Calculated properties

Crystal & Space group & System & Method & Remark & Result \\
\hline
the gas-phase reaction NbH5 + NH3 → NbH4(NH2) + H2 & - & - & ωB97M-V & not checked against measurements; the reactants first form a complex; the barrier from the reactants' complex may be much higher & activation enthalpy at 298 K (one step, from separated reactants) -42.0 kJ/mol; Gibbs energy of activation at 298 K and 1 bar (one step, from separated reactants) 1 kJ/mol; Gibbs energy of activation at 500 K and 1 bar (one step, from separated reactants) 31 kJ/mol; Gibbs energy of activation at 700 K and 1 bar (one step, from separated reactants) 60 kJ/mol; activation entropy at 298 K and 1 bar (one step, from separated reactants) -146 J/(mol K) \\
La/Nb co-substituted HfO₂ (monoclinic, P21/c) with cation fractions of 12.5% and 12.5%, respectively & - & 0 GPa, Hf₂₄La₄Nb₄O₆₄ quasirandom supercell, single configuration & r2SCAN+rVV10 & - & mean Bader charge of La 2.13 e; mean Bader charge of Hf 2.72 e; mean Bader charge of Nb 2.86 e; mean Bader charge of O -1.33 e \\
gas-phase dissociation Ga(NEtMe)2⁺ → Ga(NEtMe)⁺ + NEtMe & - & - & ωB97M-V//ωB97X-D3(BJ) & not checked against measurements & dissociation energy at 0 K 2.43 eV \\
aqueous [Ni(OH)2(H2O)4] & - & octahedral, triplet & ωB97M-V/SMD//B3LYP-D4 with 12 explicit outer waters & - & mean total intrinsic atomic orbital charge on the outer waters -0.16 e \\
Ir & Fm-3m & Cl trapped at a vacancy, Cl next to 9 Ir, including the vacancy's formation, Cl taken from Cl2 gas & RPBE on rescaled r2SCAN geometries & not checked against measurements & solution energy (without zero-point energy) 4.49 eV; solution energy (with zero-point energy from r2SCAN) 4.51 eV \\
cubic diamond (carbon) & - & substitutional Se dopant (Se_C), charge state 0, 1×10²⁰ defects per cm³ & r2SCAN + T-matrix and Boltzmann transport & this method missed its lab check & reduction of the lattice thermal conductivity at 300 K 85 %; added thermal resistivity at 300 K 2.4 m K/kW \\
ZrO2 & Pca21 & W on Zr's site & r2SCAN with HSE06 band edges & - & zero phonon line (hole capture at charge +1) 3.13 eV; relaxation energy (hole capture at charge +1) 0.84 eV; mean phonon energy (hole capture at charge +1) 76 meV; lower bound on the Huang Rhys factor (hole capture at charge +1) 11.0; classical barrier to nonradiative capture (hole capture at charge +1) 1.56 eV; emission width at 300 K (hole capture at charge +1) 0.63 eV \\
pseudomorphic Ge on Si(001) & - & mean line of the regular Ge atoms inside the Ge in a stack & r2SCAN ΔSCF on HSE06 geometries & one small model of the interface & difference of the Ge 2p binding energy from that of gaseous GeH4 (the solid's counted from the valence band maximum of Ge, and the gas's from the vacuum level) -7.19 eV \\
amorphous HfAl2O5 & - & reaction Hf-O + H2O → Hf-OH + H-O of one molecule with one Hf-O bond, at one 3.89 Å bond picked for a low transition state and for a low product, with the attacked Hf bonded to 6 O, and the leaving O to 1 Al and 2 Hf at angles of 64°, 67° and 134° to the bond & r2SCAN+rVV10 & this method missed its lab check on reaction energies; a learned potential made the glass; other bonds change too; the search is unsure in glasses with a metal; the molecule falls apart with next to no barrier; the attacked bond doesn't fully break; counted from a lower form of the glass & free energy of reaction (each gas at 1 bar, 25 °C) -0.92 eV; free energy of reaction (each gas at 1 bar, 400 °C) -0.26 eV; free energy of reaction (each gas at 1 bar, 900 °C) 0.57 eV \\
gas-phase dissociative ionization e⁻ + In(Me-amd) → In⁺ + Me-amd + 2 e⁻ & - & Me-amd: N,N'-dimethylacetamidinato & PBE0-D3(BJ)//ωB97X-D3(BJ) & not checked against measurements & thermochemical threshold energy at 0 K 8.95 eV \\
rutile-phase TiO₂ containing 1 Ca in place of Ti and 2 F in place of O per 8 formula units & - & stress-free P1 cell, most stable atomic arrangement found, axes from the ideal rutile unit cell (a ≤ b) & DFT-LDA & the same calculation in r2SCAN+rVV10 missed its lab check; the cell is polar, so this may be a frozen ferroelectric's response; undoped rutile TiO2 comes out much too soft & soft-mode frequency along a 96 cm-1; soft-mode frequency along b 96 cm-1; soft-mode frequency along c 136 cm-1; soft-mode share of the ionic permittivity along a 0.12; soft-mode share of the ionic permittivity along b 0.13; soft-mode share of the ionic permittivity along c 0.11 \\
gas-phase dissociation CF2ClCF2Cl⁻ (much stretched) → CF2ClCFCl + F⁻ & - & parent molecule: 1,2-dichlorotetrafluoroethane & ωB97M-V//ωB97X-D3(BJ) & not checked against measurements & dissociation energy at 0 K 2.34 eV \\
gas-phase oxidative addition Ru(chd)(CO)2 + Si2H6 → Ru(SiH3)2(chd)(CO)2 & - & chd: 1,3-cyclohexadiene & r2SCAN-D4//ωB97X-D3(BJ) & the same calculation in ωB97M-V missed its lab check on transition metals' reaction enthalpies; the path may end in a higher isomer of the product & reaction enthalpy at 298 K -141.3 kJ/mol \\
osmium & #194 & free-standing [101̄0] NW (diameter 1.16 nm), 36 atoms/cell & PBEsol on rescaled r2SCAN geometries & functionals differ widely on its moments & largest atomic magnetic moment 0.00 μB \\
reaction Si2H6* → 2 SiH3* on Mo/Si-terminated tetragonal MoSi2(110) & - & - & RPBE//rev-vdW-DF2 & an adsorbate has partly split; it probably has a faster way to split & activation barrier from the adsorbed reactant 0.44 eV \\
the coincidence interface of Al(111) with N-terminated TiN(111) & - & matched at 13:12 surface cells, rotated by 16.1°, TiN strained by -1.7% and -1.7% & r2SCAN+rVV10 & not checked against measurements; an idealized interface; the clean interface may be only metastable & work of cleaving inside the Al, leaving its interfacial layer attached 2.47 J/m² \\
TiN(100) (clean surface) & - & surface Ti atom (bonded to 5 N and H; 0.1 Å below the adsorbate-free surface's top heavy atom) beside intact adsorbed SiHCl3, coverage 0.86 × 10¹⁴ cm⁻² & RPBE ΔSCF on r2SCAN+rVV10 geometries & its lab check passed, but had no case like this; its calibration, in a metal, may not carry over; at best metastable, as a reacted form is lower & core-level Ti 2p3/2 binding energy (from the Fermi level, calibrated to one measured line) 454.72 eV \\
an isolated pair of neutral F and Te atoms & - & lowest electronic state found & scalar-relativistic r2SCAN & - & highest occupied orbital energy (1.1 Å apart) -4.18 eV; highest occupied orbital energy (1.2 Å apart) -4.24 eV; highest occupied orbital energy (1.3 Å apart) -4.38 eV; highest occupied orbital energy (1.4 Å apart) -4.57 eV; highest occupied orbital energy (1.5 Å apart) -4.77 eV; highest occupied orbital energy (1.6 Å apart) -4.99 eV \\
amorphous Al₂O₃ with 7.2×10¹⁴ OH/cm² & - & reaction O-H* + Hf(OiPr)4 → O-Hf(OiPr)3* + iPrOH (Hf(OiPr)4 = tetraisopropoxohafnium), 10 Pa gas pressure, 2.22 nm² cell & transition-state theory on optB88-vdW//r2SCAN+rVV10 & r2SCAN+rVV10 missed its lab check on sticking probabilities; a higher saddle may lie on the way; an upper limit; includes a surface proton's move; no saddle was found; one patch of a glass that a learned potential made; the slab has a lower form & log10 of the net rate per site in s⁻¹, ignoring competing reactions (150 °C) 4.1; log10 of the net rate per site in s⁻¹, ignoring competing reactions (250 °C) 4.1; log10 of the net rate per site in s⁻¹, ignoring competing reactions (350 °C) 4.0; log10 of the net rate per site in s⁻¹, ignoring competing reactions (450 °C) 4.0 \\
Si₂₇C₁₈O₄₅H₅₄ model of porous organosilicate glass (SiCOH) with two methyls for every three silicon atoms & - & reaction Si-O + HF → Si-F + H-O of one molecule with one Si-O bond, at one 1.63 Å bond picked for a low product, with the attacked Si bonded to 3 O and 1 C, and the leaving O to 2 Si at an angle of 138° to the bond, with the molecule beside it, before it reacts & r2SCAN+rVV10 & the glass is a bond-switching model & distance from the attacked Si to the leaving O 1.66 Å; distance from the attacked Si to the molecule's F 3.44 Å; distance from the molecule's F to the transferred H 0.95 Å; distance from the leaving O to the transferred H 1.68 Å \\
gas-phase reaction Al(iPr)Cl2 → AlCl2 + iPr & - & - & PBE0-D3(BJ) & not checked against measurements & bond dissociation enthalpy at 298 K 288.3 kJ/mol; reaction entropy at 298 K and 1 bar 179 J/(mol K) \\
amorphous indium gallium zinc oxide with an atomic ratio of In:Ga:Zn = 1:1:2 & - & In atom (bonded to 5 O; 2.94 Å from the defect) at an O vacancy (charge 0; the missing O was bonded to 1 Ga and 3 Zn; nearest metals Ga at 1.4 Å, Zn at 1.7 Å, Zn at 2.0 Å, Zn at 2.2 Å and In at 2.9 Å) & LAK on r2SCAN geometries & such values missed their lab check, which had only other elements; a learned potential made the glass & quadrupole coupling C_Q of ¹¹⁵In 278 MHz \\
bare Ru(0001) & - & reaction Hf(MeCp)2Me(OMe) → C14H19HfO* + H* (by C-H scission; Hf(MeCp)2Me(OMe) = methoxo(methyl)bis(methylcyclopentadienyl)hafnium) at a full inhibitor layer of bis(dimethylamino)dimethylsilane (bound by SiMe2(NMe2)2 → SiC6H17N2* + ½ H2; 1.9 per nm²), 1.57 nm² cell, gas at 10 Pa & transition-state theory on optB88-vdW//r2SCAN+rVV10 & not checked against measurements; assumes that the H is carried off; the inhibitors move aside, over an unknown barrier; with estimated vibrations & log10 of the net rate per site in s⁻¹, ignoring competing reactions (150 °C) -11.1; log10 of the net rate per site in s⁻¹, ignoring competing reactions (250 °C) -9.8; log10 of the net rate per site in s⁻¹, ignoring competing reactions (350 °C) -8.9 \\
3C-carborundum & #216 & W substitutional on Si (W_Si), ground-state structure at each charge state q & HSE06 hybrid DFT & not checked against measurements & transition level above the valence band top at a hydrostatic volume change of -1.5% (+1/0) 1.794 eV; transition level above the valence band top at a hydrostatic volume change of +1.5% (+1/0) 1.730 eV; transition level above the valence band top at -2% biaxial strain in the (001) plane in the most favourable orientation (+1/0) 1.814 eV; transition level above the valence band top at +2% biaxial strain in the (001) plane in the most favourable orientation (+1/0) 1.625 eV; transition level above the valence band top at -1% strain under uniaxial stress along [110] in the most favourable orientation (+1/0) 1.730 eV; transition level above the valence band top at +1% strain under uniaxial stress along [110] in the most favourable orientation (+1/0) 1.723 eV \\
BuOH adsorbed on α-cristobalite SiO2(101) with 2.4 OSiMe3 and 2.4 OH per nm² & - & adsorbed as the whole molecule, 0.61 per square nanometre & HSE06-D3//r2SCAN+rVV10 & not checked against measurements; one of several forms of this termination & adsorption energy (negative if bound) -0.85 eV \\
organosilicate glass (SiCOH) with one methyl group to three Si (modelled as Si30C10O55H30) & - & one HCl molecule, at one cell's bottleneck, centred 1.31 Å from the nearest atom of the undisturbed glass, closest contact H to H 2.37 Å & r2SCAN+rVV10 & not checked against measurements; the glass is a bond-switching model; what the saddle joins is unconfirmed; a lower path may be missing; the top is approximate, as no saddle converged & barrier to permeation (highest point of the easiest path through the glass, relative to the free gas) 0.51 eV; barrier to diffusion (highest point of the easiest path through the glass, relative to the lowest site) 0.97 eV; zero-point correction to the barrier to permeation 0.04 eV \\
hydroxylated hexagonal La2O3(0001), with 10.0 OH per nm² & - & reaction O-Hf(C5H5)(NMe2)2* + H2O → O-Hf(C5H5)(NMe2)(OH)* + HNMe2 (co-reactant's ligand exchange; following O-H* + HfCp(NMe2)3 → O-Hf(C5H5)(NMe2)2* + HNMe2; the grafted Hf is bonded to one O and one OH of the surface), 1.20 nm² cell & ωB97M-V//r2SCAN+rVV10 & not checked against measurements; other bonds change too & reaction energy (from the separated reactants to the separated products) -1.38 eV \\
AlBrI₂* → AlI₂* + Br* step on the Al-terminated γ-TiAl(110) slab & - & - & rev-vdW-DF2 & this method missed its lab check & activation barrier from the adsorbed reactant 0.07 eV; energy of the transition state relative to the gas-phase reactant -2.19 eV \\
the reaction C2H4* → 2 CH2* on Si-terminated TaSi2(10-12) & - & - & optB88-vdW//rev-vdW-DF2 & the same calculation in rev-vdW-DF2 missed its lab check; the surface itself rearranges & activation barrier from the adsorbed reactant 0.94 eV; energy of the transition state relative to the gas-phase reactant -0.06 eV \\
vacancy of S beside a vacancy of S in free-standing monolayer PdS2 (pentagonal) & - & - & rev-vdW-DF2 & - & most stable charge with Fermi level in mid gap 0.00 e \\
reaction Hf(OH)₄⁺(g) → Hf(OH)₃⁺(g) + OH(g) & - & - & ωB97M-V//ωB97X-D3(BJ) & not checked against measurements & dissociation energy at 0 K 1.58 eV \\
gaseous HfF3(PH3) & - & name: trifluoro(phosphine)hafnium & ωB97M-V//ωB97X-D3(BJ) & not checked against measurements & adiabatic ionization energy 6.04 eV \\